{"formula": "lithium triniobate", "sg": "#14", "xc": "r2SCANh", "formation energy from the elements [eV per atom]": -2.88}